Q: What does DFT (LDA) give for ZnCuTiMg [#216]?
A: The electronic density of states near the Fermi level (within about 0.2 eV) is 0.524 states/eV per atom and the average vF is 4.151 10⁵ m/s.

Task: estimate the PBEsol+SOC result for Al2Fe7 [#164] (9 GPa).
Answer: electronic density of states near the Fermi level (within about 0.2 eV) 0.872 states/eV per atom, highest spin moment of any atom 2.286 Bohr magnetons and maximum magnitude of the site-projected orbital moment 0.064 Bohr magnetons

Q: What does DFT (LDA) give for VRu2Ga [Fm-3m]?
A: The electronic density of states near the Fermi level (within about 0.2 eV) is 0.219 states/eV per atom and the average vF is 4.156 10⁵ m/s.

Task: estimate the SCAN result for PtSrAs [#187].
Answer: electronic density of states near the Fermi level (within about 0.2 eV) 0.451 states/eV per atom, average vF 6.450 10⁵ m/s and ΔE relative to P63/mmc -2.38 meV atom⁻¹

Q: What does hybrid DFT (HSE06) give for ZnAsS [#31]?
A: The electronic density of states near the Fermi level (within about 0.2 eV) is 0.266 states/eV per atom.

Task: estimate the DFT (LDA) result for ordered Sn0.25Si0.75 [#51] ([001] axis strained uniaxially by -2%).
Answer: electronic density of states near the Fermi level (within about 0.2 eV) 0.108 states/eV per atom

Task: estimate the DFT (LDA) result for Ti2NiPdGa2 [P-6m2] (at 12 GPa).
Answer: electronic density of states near the Fermi level (within about 0.2 eV) 0.596 states/eV per atom

Task: estimate the hybrid DFT (HSE06) result for Mo5Ti [#164] (remark: doubtful).
Answer: electronic density of states near the Fermi level (within about 0.2 eV) 0.427 states/eV per atom